Computed values

LiSr2UO4N (Cmme) was studied in r2SCAN+U, where its net magnetic moment equals 0.00 μB per atom.

Within r2SCAN meta-GGA, In3Ga3As2P4 (I-42d) is found to have a net magnetic moment of 0.00 μB per atom.

Measurements on CrAlGe (TiSi2 type, orthorhombic, Fddd) find a saturation moment per atom of 0.138 μB (5 K, Arrott plot). Within r2SCAN meta-GGA, CrAlGe (Fdd2) is found to have a net magnetic moment of 0.00 μB per atom.

Within r2SCAN meta-GGA, Hf2FeNiAs2 (I-42d) is found to have a net magnetic moment of 0.00 μB per atom.

Within r2SCANh, RbHf6(CN2)2F21 (Fmm2) is found to have a net magnetic moment of 0.00 μB per atom.

Within r2SCAN meta-GGA, RhGa3 (P42/mnm) is found to have a net magnetic moment of 0.00 μB per atom.

HfTa2As2Se (P-6m2) was studied in r2SCAN meta-GGA, where its net magnetic moment equals 0.00 μB per atom.

Mg4Zr15O34 (P-1) was studied in r2SCAN meta-GGA, where its net magnetic moment equals 0.00 μB per atom.

Pb3Ta4O13 (R3m) was studied in r2SCAN meta-GGA, where its net magnetic moment equals 0.00 μB per atom.

Within r2SCAN meta-GGA, K3Sn(B12Br12)Br3 (R3) is found to have a net magnetic moment of 0.00 μB per atom.

Within r2SCAN meta-GGA, BaLa2Hf(BO3)4 (P-1) is found to have a net magnetic moment of 0.00 μB per atom.

Ti5Be2B8 (Amm2) was studied in r2SCAN meta-GGA, where its net magnetic moment equals 0.00 μB per atom.

Fe4CoAlSi4 (P4mm) was studied in r2SCAN meta-GGA (remark: the magnetic order is undecided), where its net magnetic moment equals 0.04 μB per atom.

Within HSE06+D3, BeCdSn2As4 (I-42m) is found to have a net magnetic moment of 0.00 μB per atom.

Within r2SCAN meta-GGA, RbHf2Zr4As3Te6 (C2/m) is found to have a net magnetic moment of 0.00 μB per atom.

CuMg2InTe4 (I-42m) was studied in r2SCAN+rVV10, where its net magnetic moment equals 0.00 μB per atom.